Compound; Symmetry; Case; Method; Remark; Result
SnPtGe; F-43m; (110) surface, 4.4 Å film; HISS; -; N(E) within ~0.2 eV of E_F 0.315 states/eV per atom
TiCoNiGa; F4̄3m; (110) facet, 8.2 Å film; PBEsol; -; "N(E) within ~0.2 eV of E_F 0.813 states/eV per atom; largest local magnetic moment (spin contribution) 0.000 μB"
LaYPdCu; F4̄3m; (110) facet, 7.5 Å film; optPBE-vdW; doubtful; N(E) within ~0.2 eV of E_F 0.897 states/eV per atom
BaPtAuBiSb; P2₁/m; (010) facet, 4.8 Å film; r2SCAN; -; N(E) within ~0.2 eV of E_F 0.453 states/eV per atom
Sc₂CuGa₂; P4/mbm; (100) facet, 12.9 Å film; HSE06; -; N(E) within ~0.2 eV of E_F 0.526 states/eV per atom
LaScP; I4/mmm; (100) facet, 6.3 Å film; HISS+SOC; -; N(E) within ~0.2 eV of E_F 0.618 states/eV per atom
MoPAs; C2/m; (110) facet, 5.9 Å film; r²SCAN+SOC; -; N(E) within ~0.2 eV of E_F 0.531 states/eV per atom
Ir₂Cu₃Al₃; P3m1; -; HSE06; -; N(E) within ~0.2 eV of E_F 0.245 states/eV per atom
MgPd₂Ag₆; C2/m; (100) facet, 11.5 Å film; r²SCAN+rVV10; doubtful; N(E) within ~0.2 eV of E_F 0.328 states/eV per atom
palladium tetrafluoride (PdF₄); Cmce; two-dimensional structure, 1 layer; r²SCAN+D3(BJ); -; N(E) within ~0.2 eV of E_F 0.478 states/eV per atom
PuIr₂Si₂; P4/nmm; (100) facet, 8.2 Å film; PBEsol; not the ground state; "N(E) within ~0.2 eV of E_F 2.101 states/eV per atom; spin polarization near the Fermi level 77.20 %; largest local magnetic moment (spin contribution) 4.995 μB"
AmCl3; P63/m; -; r2SCAN; doubtful; "N(E) within ~0.2 eV of E_F 1.104 states/eV per atom; spin polarization near the Fermi level 100 %"